DFT results

SevenNet-l3i5 (machine-learned potential) predicts that SnSi7 [P-43m] has an atomic volume of 22.0 Å³ per atom. LDA predicts that monoclinic ordered SnSSe<sub>0.75</sub>Te<sub>0.25</sub> [Pm] (remark: doubtful: it includes the strain energy of another functional's geometry) has a heat of formation of -0.37 eV atom⁻¹. PBE gives wurtzite AlN [P6<sub>3</sub>mc] a unit-cell edge length a of 3.129 angstrom, a unit-cell parameter c of 5.016 angstrom, a mass density of 3.201 g/cc, a mean nearest-neighbour distance of 1.902 angstrom, a minimum first-shell distance around Al of 1.902 angstrom and a longest Al bond length in the first coordination shell of 1.914 angstrom. As measured, it has a = 3.112 Å (wurtzite, 300 K) and a density of 3.25 g/cm³ (hexagonal, 293 K). WC gives CdZnS2 [P63mc] (+2% biaxial strain in the (10-10) plane) an average electron effective mass of 0.13 m0. PBE gives orthorhombic Co<sub>3</sub>NiSi<sub>8</sub> [Cmmm] (+1% equibiaxial strain in (010)) a calculated energy gap of 0.00 eV. PET-OMat-S (machine-learned potential) predicts that monoclinic Au<sub>2</sub>SiS<sub>3</sub> [Cc] has a heat of formation of -0.35 eV atom⁻¹. r²SCAN gives 21R-SiC [R3m] a calculated min. direct gap of 3.380 eV. When SiC (cubic, F-43m) is measured, the smallest direct gap is 6.0 eV (300 K). Tersoff (force field) gives rhombohedral ordered Ge<sub>0.75</sub>Si<sub>0.25</sub> [R3m] (+1.2% shear deformation between [0001] and [11-20]) an energy relative to the unstrained structure of 0.517 meV/atom and a shear stress τ of 0.628 GPa. PBEsol gives a two-dimensional crystal of SnSc<sub>2</sub>Te<sub>4</sub> (remark: without LO-TO splitting) a highest Γ-point phonon frequency of 238 cm-1. PBEsol gives hexagonal ordered W<sub>0.5</sub>Mo<sub>0.5</sub>PCl [P-6m2] a DOS within ~0.2 eV of E<sub>F</sub> of 0.687 states/eV per atom. PBE gives tetragonal TlInSSe [P4/mmm] (+2.4% equibiaxial strain in (100)) a DOS within ~0.2 eV of E<sub>F</sub> of 0.533 states/eV per atom, a Fermi-surface average of v<sub>F</sub> of 6.862 10⁵ m/s, an energy relative to the unstrained structure of 5.828 meV/atom and an average of the two in-plane principal stresses (tension taken as positive) of 1.546 GPa. PBEsol predicts that monoclinic Ta<sub>5</sub>Nb [P2/m] (ε_[001] = -2.4%, uniaxial) has a density of states at the Fermi level of 1.316 states/eV per atom, an energy relative to the unstrained structure of 6.472 meV/atom and an axial stress under uniaxial loading (tensile positive) of -4.341 GPa. PBEsol gives orthorhombic NbVN<sub>2</sub> [Pmm2] a DOS within ~0.2 eV of E<sub>F</sub> of 0.136 states/eV per atom. SevenNet-l3i5 (machine-learned potential) predicts that trigonal GeSi<sub>5</sub>C<sub>6</sub> [P3m1] (-3% equibiaxial strain in (0001)) has an energy relative to the unstrained structure of 32.11 meV/atom and an average of the two in-plane principal stresses (tension taken as positive) of -16.54 GPa. PBEsol gives orthorhombic MnFePtCo<sub>5</sub> [Pmmm] (ε_[010] = -2%, uniaxial) a calculated energy gap of 0.00 eV. PBEsol gives rhombohedral InGaZnO<sub>4</sub> [R3m] (+1.2% equibiaxial strain in (0001)) a unit-cell edge length a of 3.357 angstrom, a unit-cell parameter c of 25.50 angstrom, a mass density of 6.283 g/cc, a mean nearest-neighbour distance of 1.990 angstrom, a minimum first-shell distance around Zn of 1.974 angstrom and a longest Zn bond length in the first coordination shell of 2.008 angstrom. Experiment gives InGaZnO4 (amorphous) a density of 5.9 g/cm³ (film, X-ray reflectivity).